Computed values

PBE predicts that Hf3Co3Ni (R-3) has a magnetic moment of 0.1 μ_B/atom. PW91 gives Mg2Cd2Te3Se (#5) (ε_biax = -1% in the (001) plane) a reciprocal of the direction-averaged inverse hole effective mass of 0.301 m₀. WC predicts that Al2AsSb (#115) (ordered P222 structure) (remark: doubtful: it includes the strain energy of another functional's geometry) has an E − E(P-4m2 ordering) of -0.001 meV/atom. r2SCAN gives Li2CoGeO4 (#10) a maximum atom-resolved spin moment of 2.633 μ_B. PBE gives Hf3BC2 (I4/mmm) (at 12 GPa) a ΔV/V0 of -4.962 %. SevenNet-0 (machine-learned potential) gives NbMoN2 (#187) ((0001) in-plane biaxial strain of +2%, no out-of-plane cell relaxation) an energy relative to the unstrained structure of 16.62 meV/atom and a mean biaxial stress (tension positive) of 11.91 GPa. PBE predicts that Ni6MoSi6 (#191) ((0001) in-plane biaxial strain of +2.4%, no out-of-plane cell relaxation) has a mean distance to the closest neighbouring atom of 2.394 Å, a shortest Ni nearest-neighbour distance of 2.368 Å and a distance from Ni to its farthest first-shell neighbor of 2.581 Å. MACE-MPA-0 (machine-learned potential) predicts that Ca2ZrTiO6 (P4/mmm) has a V/N of 13 A^3/atom. PBEsol predicts that Hf3SnO8 (#115) has a V/N of 11 A^3/atom. r2SCAN gives BeCdNF (#156) (at p = 5 GPa) an average DOS within approximately ±0.2 eV of the Fermi level of 0.163 states/eV per atom. LDA gives CuPt-ordered Ga2AsSb (R3m) (-3% uniaxial strain along [0001]) an average DOS within approximately ±0.2 eV of the Fermi level of 0.038 states/eV per atom. MACE-MPA-0 (machine-learned potential) gives orthorhombic MgGeN2 (Pna21) a V/N of 12 A^3/atom.